Calculated properties

With transition-state theory on r2SCAN+rVV10, we obtain for a lone Mn ad-atom on Al(110) (remark: this method missed its lab check on barriers; the adatom is metastable, as it's lower once it enters or rearranges the surface) a surface-diffusion hop rate per path, second-lowest-barrier direction, 25 °C of 1e-08 s⁻¹, a surface-diffusion hop rate per path, second-lowest-barrier direction, 100 °C of 0.00014 s⁻¹, a surface-diffusion hop rate per path, second-lowest-barrier direction, 250 °C of 8.0 s⁻¹ and a surface-diffusion hop rate per path, second-lowest-barrier direction, 400 °C of 3400 s⁻¹.

Calculations on a single Pd atom adsorbed on clean GaAs(110) with transition-state theory on HSE06//r2SCAN+rVV10 with r2SCAN+rVV10's prefactor (remark: the same calculation in r2SCAN+rVV10 missed its lab check on barriers; it lies within the top layers, so is no ordinary adatom; the saddle lies beneath the surface) yield a surface-diffusion hop rate per path, second-lowest-barrier direction, 25 °C of 2.5e-08 s⁻¹, a surface-diffusion hop rate per path, second-lowest-barrier direction, 100 °C of 0.00023 s⁻¹, a surface-diffusion hop rate per path, second-lowest-barrier direction, 250 °C of 7.5 s⁻¹ and a surface-diffusion hop rate per path, second-lowest-barrier direction, 400 °C of 2400 s⁻¹.

With transition-state theory on RPBE with r2SCAN+rVV10's prefactor, we obtain for a lone Hf ad-atom on Cu(110) (remark: the same calculation in r2SCAN+rVV10 missed its lab check on barriers; the adatom is metastable, as it's lower once it enters or rearranges the surface; the adatom is partly embedded, or the surface buckles under it) a surface-diffusion hop rate per path, second-lowest-barrier direction, 25 °C of 2.8e-22 s⁻¹, a surface-diffusion hop rate per path, second-lowest-barrier direction, 100 °C of 1.8e-15 s⁻¹, a surface-diffusion hop rate per path, second-lowest-barrier direction, 250 °C of 1.1e-07 s⁻¹ and a surface-diffusion hop rate per path, second-lowest-barrier direction, 400 °C of 0.0023 s⁻¹.

With transition-state theory on r2SCAN+rVV10 with PBEsol's prefactor, we obtain for a single Si adatom on Ru(10-10) (remark: this method missed its lab check on barriers; the slab's magnetism may be an artefact) a surface-diffusion hop rate per path, second-lowest-barrier direction, 25 °C of 2e-10 s⁻¹, a surface-diffusion hop rate per path, second-lowest-barrier direction, 100 °C of 6.2e-06 s⁻¹, a surface-diffusion hop rate per path, second-lowest-barrier direction, 250 °C of 0.82 s⁻¹ and a surface-diffusion hop rate per path, second-lowest-barrier direction, 400 °C of 560 s⁻¹.

With transition-state theory on PBEsol with r2SCAN+rVV10's prefactor, we obtain for a single Pd adatom on bare wurtzite ZnO(10-10) (remark: the same calculation in r2SCAN+rVV10 missed its lab check on barriers) a surface-diffusion hop rate per path, second-lowest-barrier direction, 25 °C of 270 s⁻¹, a surface-diffusion hop rate per path, second-lowest-barrier direction, 100 °C of 25000 s⁻¹, a surface-diffusion hop rate per path, second-lowest-barrier direction, 250 °C of 4.3e+06 s⁻¹ and a surface-diffusion hop rate per path, second-lowest-barrier direction, 400 °C of 7.5e+07 s⁻¹.

With transition-state theory on PBEsol with r2SCAN+rVV10's prefactor, we obtain for a lone Ge ad-atom on W(100) (remark: the same calculation in r2SCAN+rVV10 missed its lab check on barriers) a surface-diffusion hop rate per path, second-lowest-barrier direction, 25 °C of 2e-19 s⁻¹, a surface-diffusion hop rate per path, second-lowest-barrier direction, 100 °C of 4e-13 s⁻¹, a surface-diffusion hop rate per path, second-lowest-barrier direction, 250 °C of 6.3e-06 s⁻¹ and a surface-diffusion hop rate per path, second-lowest-barrier direction, 400 °C of 0.061 s⁻¹.

With transition-state theory on HSE06//r2SCAN+rVV10 with r2SCAN+rVV10's prefactor, we obtain for a single Pb atom adsorbed on clean GaN(10-10) (remark: the same calculation in r2SCAN+rVV10 missed its lab check on barriers; assumes that the spin changes freely along the path) a surface-diffusion hop rate per path, second-lowest-barrier direction, 25 °C of 1.1e-09 s⁻¹, a surface-diffusion hop rate per path, second-lowest-barrier direction, 100 °C of 2e-05 s⁻¹, a surface-diffusion hop rate per path, second-lowest-barrier direction, 250 °C of 1.5 s⁻¹ and a surface-diffusion hop rate per path, second-lowest-barrier direction, 400 °C of 770 s⁻¹.

Calculations on an isolated Zr atom adsorbed on bare α-SiO<sub>2</sub>(0001) terminated by Si–O–Si siloxane bridges with transition-state theory on rev-vdW-DF2 with r2SCAN+rVV10's prefactor (remark: the same calculation in r2SCAN+rVV10 missed its lab check on barriers) yield a surface-diffusion hop rate per path, second-lowest-barrier direction, 25 °C of 6.5e+08 s⁻¹, a surface-diffusion hop rate per path, second-lowest-barrier direction, 100 °C of 3.5e+09 s⁻¹, a surface-diffusion hop rate per path, second-lowest-barrier direction, 250 °C of 2.4e+10 s⁻¹ and a surface-diffusion hop rate per path, second-lowest-barrier direction, 400 °C of 7.1e+10 s⁻¹.

Calculations on a lone B ad-atom on Mo(211) with transition-state theory on PBEsol with r2SCAN+rVV10's prefactor (remark: the same calculation in r2SCAN+rVV10 missed its lab check on barriers; the saddle lies beneath the surface; the prefactor is assumed, and may be tenfold off) yield a surface-diffusion hop rate per path, second-lowest-barrier direction, 25 °C of 1.5e-19 s⁻¹, a surface-diffusion hop rate per path, second-lowest-barrier direction, 100 °C of 3.7e-13 s⁻¹, a surface-diffusion hop rate per path, second-lowest-barrier direction, 250 °C of 7e-06 s⁻¹ and a surface-diffusion hop rate per path, second-lowest-barrier direction, 400 °C of 0.077 s⁻¹.

With transition-state theory on PBEsol with r2SCAN+rVV10's prefactor, we obtain for a single antimony adatom on the silicon (100)-(2×1) surface with one hydrogen atom bonded to every dimer atom (remark: the same calculation in r2SCAN+rVV10 missed its lab check on barriers) a surface-diffusion hop rate per path, second-lowest-barrier direction, 25 °C of 2.7e-15 s⁻¹, a surface-diffusion hop rate per path, second-lowest-barrier direction, 100 °C of 7.8e-10 s⁻¹, a surface-diffusion hop rate per path, second-lowest-barrier direction, 250 °C of 0.0013 s⁻¹ and a surface-diffusion hop rate per path, second-lowest-barrier direction, 400 °C of 3.7 s⁻¹.

Calculations on a single Mg atom adsorbed on clean InAs(110) with transition-state theory on PBEsol with r2SCAN+rVV10's prefactor (remark: the same calculation in r2SCAN+rVV10 missed its lab check on barriers; the adatom is metastable, as it's lower once it enters or rearranges the surface) yield a surface-diffusion hop rate per path, second-lowest-barrier direction, 25 °C of 7.7e-06 s⁻¹, a surface-diffusion hop rate per path, second-lowest-barrier direction, 100 °C of 0.033 s⁻¹, a surface-diffusion hop rate per path, second-lowest-barrier direction, 250 °C of 450 s⁻¹ and a surface-diffusion hop rate per path, second-lowest-barrier direction, 400 °C of 90000 s⁻¹.